First-principles data

Formula	Case	Theory	Remark	Result
the reaction Si2Cl6* → 2 SiCl3* on Si-terminated tetragonal MoSi2(112)	-	optB88-vdW//rev-vdW-DF2	the same calculation in rev-vdW-DF2 missed its lab check; the path may rise further; only an estimate, as no saddle converged	activation barrier from the adsorbed reactant 0.52 eV; energy of the transition state relative to the gas-phase reactant -0.22 eV
reaction Ru(cymene)(chd)* → Ru(chd)* + cymene* on Ru(10-15)	chd: 1,3-cyclohexadiene, cymene: p-cymene	r2SCAN+rVV10//rev-vdW-DF2	the same calculation in rev-vdW-DF2 missed its lab check; the barrier may be far too high, as the path may not begin at the reactant's lowest pose	activation barrier from the adsorbed reactant 1.04 eV; energy of the transition state relative to the gas-phase reactant -5.36 eV
HCOOH* → HCOO* + H* on Rh(111) precovered with 6.0 CO/nm²	slab area 1.01 × 10⁻¹⁴ cm² per cell	RPBE//rev-vdW-DF2	-	activation barrier from the adsorbed reactant 0.77 eV; reverse activation barrier from the separately adsorbed products 0.89 eV
CH2CH* → C2H2* + H* on the Mo/N-terminated β-Mo2N(001) surface	-	rev-vdW-DF2	this method missed its lab check	activation barrier from the adsorbed reactant 0.36 eV
the reaction MoO2(CH3)Cl* → MoO2Cl* + CH3* on Mo(110)	-	r2SCAN+rVV10//rev-vdW-DF2	the same calculation in rev-vdW-DF2 missed its lab check; the barrier may be too low, as DFT didn't follow the whole path	activation barrier from the adsorbed reactant 0.37 eV
surface reaction CH2CHCHCO_ads → CH2CHCH_ads + CO_ads over Ir(211)	-	optB88-vdW//rev-vdW-DF2	the same calculation in rev-vdW-DF2 missed its lab check; the saddle is mainly another motion than the bond's breaking	activation barrier from the adsorbed reactant 0.28 eV; energy of the transition state relative to the gas-phase reactant -3.15 eV
H atom transfer from adsorbed CH3O to the Al-terminated Al3Ti(110) surface, leaving HCHO*	-	r2SCAN+rVV10//rev-vdW-DF2	the same calculation in rev-vdW-DF2 missed its lab check	activation barrier from the adsorbed reactant 1.53 eV
dissociation of adsorbed SiCl3CH3 into adsorbed SiCl2CH3 and Cl on the Co/Si-terminated CoSi(100) surface	-	RPBE//rev-vdW-DF2	an adsorbed state has a lower form, perhaps behind a barrier; DFT didn't follow the whole path; the reactant is unbound in this method, so this means little	activation barrier from the adsorbed reactant 0.59 eV
decomposition CH3F* → CH3* + F* over Ni-terminated δ-Ni2Si(100), indexed with b < a < c	-	rev-vdW-DF2	this method missed its lab check	activation barrier from the adsorbed reactant 1.11 eV; energy of the transition state relative to the gas-phase reactant 0.73 eV
SiHF2* dissociation into SiHF* and F* on the Si-terminated C49-TiSi2(021) surface (a < c < b)	-	RPBE//rev-vdW-DF2	-	activation barrier from the adsorbed reactant 0.71 eV
surface reaction CH3C(N)NC(CH)O_ads → CH3C(N)N_ads + CHCO_ads over Cu(111)	-	RPBE//rev-vdW-DF2	-	activation barrier from the adsorbed reactant 1.00 eV
reaction Zr(N(CH3)2)2(Cp)* → Zr(N(CH3)2)(Cp)* + N(CH3)2* on Si-terminated ZrSi2(021) (axes c < a < b)	-	rev-vdW-DF2	this method missed its lab check; the barrier may be far too high, as the path may not begin at the reactant's lowest pose	activation barrier from the adsorbed reactant 0.30 eV